DFT results

## Li2VSe2 (I222)
DFT (PBEsol) results
formation energy: -0.80 eV per atom

## Ti2SiGe3 (Pc)
DFT (PBEsol) results
formation energy: -0.54 eV per atom

## AgCuN (P6_3/mmc), initialized in the P63mc phase
DFT (PBEsol) results
formation energy: 0.75 eV per atom

## InAl5N6 (P3m1)
DFT (PBEsol) results
formation energy: -1.19 eV per atom

## Cs2LiSbBr6 (Amm2)
DFT (PBE) results
formation energy: -1.37 eV per atom

## defect stannite ZnIn2Se4 (I-42m)
MACE-MPA-0 (machine-learned potential) results
formation energy: -0.61 eV per atom

## Cs4HFCl2 (Cmmm)
WC results
formation energy: -1.90 eV per atom

## DyMn2CoSi2 (Cmmm)
DFT (PBE) results
formation energy: -0.53 eV per atom

## ScBi2AlO6 (R-3)
DFT (PBEsol) results
formation energy: -2.32 eV per atom

## SrTi2Cr2O9 (Pmmn)
PBE+U results
formation energy: -2.83 eV per atom

## fluorite-type CuAl2 (Fm-3m)
SevenNet-0 (machine-learned potential) results
formation energy: -0.20 eV per atom
lab value: CuAl2 (θ, I4/mcm): formation enthalpy = -40.2 kJ/mol, or -0.139 eV/atom

## Mn3IrC (P-4m2)
r2SCAN meta-GGA results
remark: doubtful: it includes the strain energy of another functional's geometry
formation energy: -0.17 eV per atom